Calculated properties

Crystal; System; Theory; Remark; Result
thermal ALD of Ir on Ir(111) using sequential pulses of CpIr(C2H4)2, O2 and H2; doses: 10 Pa for 2 s then 100 Pa for 10 s then 100 Pa for 10 s, with 5 s purges; a mean-field microkinetic model on rev-vdW-DF2 (worse than guessing on published processes); "this model missed its lab check; the model has no sink for the precursor's carbon, so any that stays limits growth; no growth of Ir; that may be false, as this functional puts deposition too far uphill"; net Ir loading per cycle at T = 100 °C 0.021 atoms/nm²
thermal atomic layer deposition of IrSi from sequential IrH(PF3)4 and SiH2I2 pulses on the silicon-terminated IrSi(011) surface (lattice parameters b < a < c); doses: 10 Pa for 2 s then 100 Pa for 10 s, with 5 s purges; a mean-field microkinetic model on RPBE//rev-vdW-DF2 (worse than guessing on published processes); "this model missed its lab check; growth from the precursor alone may be false; some by-products' volatility is assumed; saturation is unsure, as dense layers rebuild the surface; no growth of IrSi; that may be false, as this functional puts deposition too far uphill; not yet steady"; "net Ir loading per cycle at T = 200 °C 0.00 atoms/nm²; net Si loading per cycle at T = 200 °C 0.013 atoms/nm²"